Calculated properties

Compound	Case	Method	Remark	Result
product adduct in the gas-phase ligand-exchange reaction of TiHCl3 with SiH4 to give TiH2Cl2 and SiH3Cl	singlet	ωB97X-D3(BJ)	-	Ti-Cl bond length (bond that breaks during the reaction) 2.54 Å; Mayer bond order of the reaction's scissile Ti–Cl bond 0.40; Si-H bond length (bond that breaks during the reaction) 2.54 Å; Mayer bond order of the reaction's scissile Si–H bond 0.06; r_Ti–H (bond formed during the reaction) 1.67 Å; Mayer bond order (MBO) of the Ti–H bond created during the reaction 0.84
hydrogen-covered germanium (001) 2×1 surface	reaction H* + H* → H2(g) (recombinative desorption) at neighbouring atoms of two dimers in one row (Ge-H and Si-H), 2.56 nm² cell	transition-state theory on HSE06-D3(BJ)//r2SCAN+rVV10	r2SCAN+rVV10 missed its lab check on barriers	lg(k/s⁻¹) at 300 °C -4.1; lg(k/s⁻¹) at 400 °C -1.4; lg(k/s⁻¹) at 500 °C 0.5